DFT results

Ga6PAs5 [P-4m2], neutral Ga vacancy (site 2 of 3), 24-atom cell | PBEsol | average outward relaxation of the first-neighbor shell around the defect: -0.229 angstrom | maximum host-atom displacement Δr_max: 0.253 angstrom
FeAs₄ [#12], (001) surface plane, 9.3 Å thick film | PBEsol | average DOS within approximately ±0.2 eV of the Fermi level: 0.556 states/eV per atom
Sr₂Ca₆RhAg [#225], lanthanum atom occupying a strontium lattice site (La_Sr), substitution level 1/8 | PBEsol | average DOS within approximately ±0.4 eV of the Fermi level: 0.838 states/eV per atom
W₂Sn₂Te₃S₅ [#1] | r²SCAN+rVV10 (remark: doubtful: the cell and its end members may not have kept one structure) | WSnTe₄–WSnS₄ mixing energy (Cm endmembers as reference): 7.376 meV/atom
ZrNiSi [#44], hafnium atom occupying a zirconium lattice site (Hf_Zr) (site 1 of 2), substitution level 1/8 | r2SCAN | average DOS within approximately ±0.4 eV of the Fermi level: 0.538 states/eV per atom
Sc₃SiC [#221], germanium atom occupying a silicon lattice site (Ge_Si), substitution level 1/7 | LDA | average DOS within approximately ±0.4 eV of the Fermi level: 0.441 states/eV per atom
Ag₃NO₃Se [#161], arsenic atom occupying a nitrogen lattice site (As_N), substitution level 1/4 | M06 | computed largest energy gap near the Fermi level: 2.364 eV | computed gap between the highest occupied and lowest unoccupied levels: 2.364 eV
BaBi₂O₆ [#162] | r2SCAN | computed Eg: 1.92 eV; vs observed: optical gap 2.6 eV (diffuse reflectance)